HSE06 ΔSCF on r2SCAN+rVV10 geometries run on β-Si3N4 (0001) facet functionalized with NH2 at 6.0/nm² and NH at 6.0/nm², C atom (in C5HF6O2, which has no bond to the surface; bonded to O and 2 C; one of 2 alike) of reacted hexafluoroacetylacetone (enol) (split into C5HF6O2 (with no bond to the surface) and H (on N)), surface concentration Γ = 0.67 nm⁻² (remark: not checked against measurements; other products may be lower; less sure, as electrons probably drifted into a level that the hole pulls down) finished: core-level C 1s binding-energy shift (relative to C bonded to O and 2 C in gaseous Hhfac, a mean over 2 such atoms) = -3.40 eV
r2SCAN ΔSCF run on a-InGaZnO4 (cooling rate 3 K/ps), Zn atom (neighbours O at 1.92, 1.93, 2.01 and 2.04 Å; nearest metal Ga at 2.83 Å), pristine structure from quench run 6 (remark: not checked against measurements; a learned potential made the glass) finished: Zn 2p BE shift vs. mean Zn BE of the defect-free film = -0.19 eV
r2SCAN+rVV10 run on α-cristobalite SiO2(101) surface with 4.9 single silanol groups per nm², band of the Si-O stretch of OH bonded to Si (mixed with the bend of OH bonded to Si; motion of the slab's own bonds; the lower in wavenumber of 2 such; 2 modes per cell) at the reacting site after the step O-Ru(C5H5)* + H2O + H2O → O-Ru(OH)* + CpH + H2O (earlier: RuCp2 binds at O-H and loses Cp as CpH), simulation cell of 1.6 nm² (remark: not checked against measurements; the product may have lower forms) finished: IR intensity per cell from the dynamic dipole normal to the surface = 110 km/mol
r2SCAN molecular dynamics run on initially bare monoclinic ZrO2(-111), then modified (O replaced by 2 F: 10.5 per nm²), recoil ejection of ZrF from the surface, kick along the outward normal to the group ZrF as a whole with ligands that it shared with its neighbours, which has 3 Zr-O, 4 Zr-F and 1 F-Zr bonds to the surface and whose Zr lies 4.33 Å below the highest atom, 1.33 nm² cell at 0 K, one trajectory after a recoil of 19.78 eV, the departing fragment being the kicked atoms with any ligands that hung on them, less any that have broken away (remark: may be off, as the trajectory didn't conserve energy well) finished: restoring force on the departing fragment at 278.82 fs = 0.30 eV/Å